First-principles data

reaction Ni(CH3NC(CH3)NCH2)* → Ni* + CH3NC(CH3)NCH2* on Ni-terminated δ-Ni2Si(100) (axes b < a < c) / rev-vdW-DF2 / r(Ni···N) of the scissile bond in the transition structure: 2.80 Å / rigid-slab imaginary frequency at the first-order saddle point, given as a positive number: 44 1/cm / net adsorbate charge at the transition state from Bader analysis: -0.40 e / zero-point energy contribution to the forward activation barrier: -0.02 eV
reaction Ni(CH3NC(CH2)NCH3)(Me-amd)* → Ni(Me-amd)* + CH3NC(CH2)NCH3* on Si-terminated NiSi2(111), Me-amd: N,N'-dimethylacetamidinate / rev-vdW-DF2 / r(Ni···N) of the scissile bond in the transition structure: 2.29 Å / rigid-slab imaginary frequency at the first-order saddle point, given as a positive number: 88 1/cm / net adsorbate charge at the transition state from Bader analysis: -2.03 e / zero-point energy contribution to the forward activation barrier: 0.00 eV
reaction Ni(iPr-amd)2* + H* → Ni(iPr-amd)* + HiPr-amd* on Al/Ni-terminated NiAl(110), HiPr-amd: N,N'-diisopropylacetamidine, iPr-amd: N,N'-diisopropylacetamidinate / rev-vdW-DF2 (remark: the saddle is only one stage's, and another may be higher; DFT didn't follow the whole path) / r(Ni···N) of the scissile bond in the transition structure: 1.99 Å / forming N-H bond distance at the TS: 1.46 Å / rigid-slab imaginary frequency at the first-order saddle point, given as a positive number: 1149 1/cm / net adsorbate charge at the transition state from Bader analysis: -0.69 e / zero-point energy contribution to the forward activation barrier: -0.03 eV
the reaction Ni(CH3NC(CH3)NCH2)* → Ni* + CH3NC(CH3)NCH2* on Ni(111) / rev-vdW-DF2 / r(Ni···N) of the scissile bond in the transition structure: 2.63 Å / rigid-slab imaginary frequency at the first-order saddle point, given as a positive number: 65 1/cm / net adsorbate charge at the transition state from Bader analysis: -0.47 e / zero-point energy contribution to the forward activation barrier: 0.02 eV